Q: What does harmonic transition-state theory on r²SCAN+rVV10//rev-vdW-DF2 give for the reaction RuCp2* → Ru(Cp)* + (Cp)* on Ru(10-15) precovered with 11.8 H per nm² (cell cross-section 1.69 nm^2) (remark: the same calculation in rev-vdW-DF2 missed its lab check on clean surfaces' barriers; an adsorbate's ring lies on the surface, and has nearly left its metal; may be too fast, as any rise to the separated fragments isn't counted)?
A: The log10(k1/s⁻¹), forward step, T = 200 °C is 11.6, the log10(k1/s⁻¹), forward step, T = 300 °C is 11.9 and the log10(k1/s⁻¹), forward step, T = 400 °C is 12.1.

Q: What does harmonic transition-state theory on RPBE//rev-vdW-DF2 give for the step with initial state cyclo[C(O)CHCHCHCHCH]* and final state CHCHCHCHCHCO* on Rh (100)?
A: The log10(k1/s⁻¹), forward step, T = 200 °C is 5.1, the log10(k1/s⁻¹), forward step, T = 300 °C is 6.5, the log10(k1/s⁻¹), forward step, T = 400 °C is 7.5 and the log10(k_−1/s⁻¹), reverse step, T = 300 °C is 9.3.

Q: What does harmonic transition-state theory on RPBE//rev-vdW-DF2 give for the reaction NH3* → NH2* + H* on Ir(111) precovered with 2.9 CH2CHCH2 per nm² (1.03 nm² cell) (remark: the reactant is unbound in this method, so this means little)?
A: The log10(k1/s⁻¹), forward step, T = 200 °C is 3.2, the log10(k1/s⁻¹), forward step, T = 300 °C is 4.8 and the log10(k1/s⁻¹), forward step, T = 400 °C is 5.9.

Q: What does harmonic transition-state theory on r²SCAN+rVV10//rev-vdW-DF2 give for Cl loss from SiCl2I* to give SiClI* and Cl* on Si-terminated C49-TiSi2(021) (a axis shortest, b axis longest) (remark: the same calculation in rev-vdW-DF2 missed its lab check on barriers; the surface itself rearranges; a bond is so stretched that an adsorbate may be little more than its pieces; further bonds break past the saddle)?
A: The log10(k1/s⁻¹), forward step, T = 200 °C is 12.1, the log10(k1/s⁻¹), forward step, T = 300 °C is 12.2 and the log10(k1/s⁻¹), forward step, T = 400 °C is 12.2.

Task: estimate the harmonic transition-state theory on r²SCAN+rVV10//rev-vdW-DF2 result for the reaction MoOCl3* → MoOCl2* + Cl* on Mo(110) precovered with 14.3 Zn per nm² (1.12 nm² cell) (remark: the same calculation in rev-vdW-DF2 missed its lab check on clean surfaces' barriers; may be too fast, as any rise to the separated fragments isn't counted).
Answer: log10(k1/s⁻¹), forward step, T = 200 °C 8.4, log10(k1/s⁻¹), forward step, T = 300 °C 9.2, log10(k1/s⁻¹), forward step, T = 400 °C 9.8 and log10 γ at 300 °C, γ = reaction probability per gas-surface collision 0.0

Q: What does harmonic transition-state theory on RPBE//rev-vdW-DF2 give for breakdown of RuCl(CO)2 already adsorbed on Al/Ru-terminated RuAl(110) into RuCl(CO)* and CO*?
A: The log10(k1/s⁻¹), forward step, T = 200 °C is 10.1, the log10(k1/s⁻¹), forward step, T = 300 °C is 10.6, the log10(k1/s⁻¹), forward step, T = 400 °C is 10.9 and the log10 of the reverse reaction rate per site in s⁻¹ at unit coverages and 300 °C is 7.2.

Task: estimate the harmonic transition-state theory on optB88-vdW//rev-vdW-DF2 result for the reaction Cu(hfac)2* → Cu(CF3C(O)CC(CF3)O)(hfac)* + H* on Al-terminated θ-CuAl2(001) precovered with 1.6 CH3CH(CH2)CH3 per nm² (1.83 nm² cell, hfac: hexafluoroacetylacetonate) (remark: the same calculation in rev-vdW-DF2 missed its lab check on clean surfaces' barriers; the surface itself rearranges; an adsorbed state may be short-lived; it may split as it lands; the layer has a lower arrangement that the search missed; the layer rearranges into a lower form than its reference; may be too fast, as any rise to the separated fragments isn't counted).
Answer: log10(k1/s⁻¹), forward step, T = 200 °C -8.0, log10(k1/s⁻¹), forward step, T = 300 °C -4.3 and log10(k1/s⁻¹), forward step, T = 400 °C -1.7

Q: What does harmonic transition-state theory on r²SCAN+rVV10//rev-vdW-DF2 give for breakdown of CH3CH(CH)NCHCNC(CH3)CH3 already adsorbed on Co/Si-terminated CoSi2(110) into CH3C(CH3)NCCHN* and CH3CHCH* (remark: the same calculation in rev-vdW-DF2 missed its lab check on barriers)?
A: The log10(k1/s⁻¹), forward step, T = 200 °C is 6.0, the log10(k1/s⁻¹), forward step, T = 300 °C is 7.3, the log10(k1/s⁻¹), forward step, T = 400 °C is 8.3 and the log10 of the reverse reaction rate per site in s⁻¹ at unit coverages and 300 °C is 2.5.